Simulation summary

We ran BLYP on the (100) surface of Rh5Pt2 in I4/mmm (6.7 Å film) (remark: doubtful: it includes the strain energy of another functional's geometry) and found that its surface energy per unit area is 1.67 J m-2.

We ran HISS on a (001)-oriented surface of ZnCaO$_{2}$ in No. 62 (5.3 Å film) (remark: doubtful: it includes the strain energy of another functional's geometry) and found that its surface energy per unit area is 0.89 J m-2.

When a (100)-oriented surface of CrP$_{2}$ in No. 12 (14.1 Å film) is calculated with HSE06 (remark: doubtful: it includes the strain energy of another functional's geometry), the surface energy per unit area is 1.74 J m-2.

When the (111) surface of MgGa3 in Pm-3m (7.2 Å film) is calculated with r2SCAN+SOC, the surface energy per unit area is 0.57 J m-2.

We ran r2SCAN on a (11$\bar{2}$0)-oriented surface of PdSrSb in No. 187 (4.5 Å film) and found that its surface energy per unit area is 0.87 J m-2.

When the (110) surface of BaVS3 in C2221 (5.7 Å film) is calculated with HSE06 (remark: doubtful: it includes the strain energy of another functional's geometry), the surface energy per unit area is 0.20 J m-2.

We ran PBEsol on a (001)-oriented surface of AgZr$_{4}$ in No. 139 (10.6 Å film) and found that its surface energy per unit area is 1.56 J m-2.

We ran r2SCAN on a (10$\bar{1}$0)-oriented surface of BiPbK in No. 186 (8.1 Å film) and found that its surface energy per unit area is 0.49 J m-2.

When the (010) surface of InGa3AlSb5 in Cm (8.8 Å film) is calculated with PBEsol, the surface energy per unit area is 0.54 J m-2.

We ran PBEsol on the (100) surface of MgZrAg in P4/nmm (11.5 Å film) and found that its surface energy per unit area is 1.44 J m-2.

When a (100)-oriented surface of In$_{4}$PtMg in No. 140 (6.9 Å film) is calculated with r2SCAN (remark: doubtful: it includes the strain energy of another functional's geometry), the surface energy per unit area is 0.65 J m-2.

We ran r2SCAN on the (111) surface of CuSn2 in Fm-3m (14.8 Å film) and found that its surface energy per unit area is 0.49 J m-2.

When a (010)-oriented surface of Zn$_{5}$Rh$_{6}$B in No. 71 (8.9 Å film) is calculated with HISS (remark: doubtful: it includes the strain energy of another functional's geometry), the surface energy per unit area is 1.93 J m-2.

When the (100) surface of Ga3Al2As2Sb3 in I-4m2 (6.3 Å film) is calculated with r2SCAN (remark: doubtful: the cells may differ in a second way, such as a distortion that only some of them made, so their differences needn't come from the stated change), the surface energy per unit area is 0.67 J m-2.

We ran PBEsol on a (110)-oriented surface of ZnCo$_{4}$Hf$_{5}$ in No. 123 (4.4 Å film) and found that its surface energy per unit area is 1.78 J m-2.

When a (100)-oriented surface of AgHfGe$_{2}$ in No. 129 (3.8 Å film) is calculated with rev-vdW-DF2 (remark: doubtful: it includes the strain energy of another functional's geometry), the surface energy per unit area is 1.47 J m-2.

When a (100)-oriented surface of CdAgCsTe$_{2}$ in No. 119 (4.6 Å film) is calculated with PBEsol, the surface energy per unit area is 0.30 J m-2.

We ran rMS-RPBEl on a (11$\bar{2}$0)-oriented surface of Al$_{2}$In$_{3}$N$_{2}$P$_{3}$ in No. 160 (3.8 Å film) (remark: doubtful: it includes the strain energy of another functional's geometry) and found that its surface energy per unit area is 0.53 J m-2.

We ran PBEsol on a (100)-oriented surface of ordered PdTeSe$_{0.5}$S$_{0.5}$ in No. 4 (18.3 Å film) and found that its surface energy per unit area is 0.35 J m-2.

When a (100)-oriented surface of NiMgSi in No. 129 (7.7 Å film) is calculated with PBEsol, the surface energy per unit area is 1.36 J m-2.

We ran r2SCAN on the (100) surface of BaCuAs in I41md (11.0 Å film) and found that its surface energy per unit area is 0.91 J m-2.

We ran PET-OMat-S (machine-learned potential) on a (11$\bar{2}$0)-oriented surface of CuNbSe$_{2}$ in No. 186 (3.5 Å film) and found that its surface energy per unit area is 0.70 J m-2.

We ran r2SCAN on a (100)-oriented surface of V$_{7}$Si in No. 139 (8.4 Å film) and found that its surface energy per unit area is 2.61 J m-2.

We ran PBEsol on a (10$\bar{1}$0)-oriented surface of K$_{2}$CsAt$_{3}$ in No. 164 (13.5 Å film) and found that its surface energy per unit area is 0.25 J m-2.

When a (010)-oriented surface of SrSiO$_{3}$ in No. 33 (5.6 Å film) is calculated with rigid-ion Morse (force field), the surface energy per unit area is 0.52 J m-2.

When a (110)-oriented surface of Al$_{2}$SbBi in No. 122 (13.3 Å film) is calculated with r2SCAN, the surface energy per unit area is 0.56 J m-2.

We ran PET-OMAD-S (machine-learned potential) on a (11$\bar{2}$0)-oriented surface of AuHf$_{4}$C$_{2}$P in No. 187 (5.0 Å film) and found that its surface energy per unit area is 2.36 J m-2.

We ran PET-OMat-S (machine-learned potential) on a (010)-oriented surface of ordered In$_{0.2}$Al$_{0.8}$P$_{0.4}$As$_{0.6}$ in No. 8 (4.0 Å film) and found that its surface energy per unit area is 0.57 J m-2.

When a (010)-oriented surface of AuTlI$_{6}$ in No. 12 (11.2 Å film) is calculated with PBEsol, the surface energy per unit area is 0.08 J m-2.

When the (010) surface of Ba6Mg5Ag in Cmmm (9.0 Å film) is calculated with PET-OMAD-S (machine-learned potential), the surface energy per unit area is 0.35 J m-2.

We ran LAK on a (100)-oriented surface of RuSeTe in No. 14 (12.3 Å film) (remark: doubtful: it includes the strain energy of another functional's geometry) and found that its surface energy per unit area is 0.65 J m-2.

We ran SevenNet-0 (machine-learned potential) on a (100)-oriented surface of ScLuO$_{3}$ in No. 62 (5.6 Å film) and found that its surface energy per unit area is 1.28 J m-2.